When rhombohedral Hf2ZrCN (R3m) is calculated with SevenNet-0 (machine-learned potential), the frequency of the lowest Γ-point optical mode (negative values denote imaginary frequencies) is 62.86 cm^-1.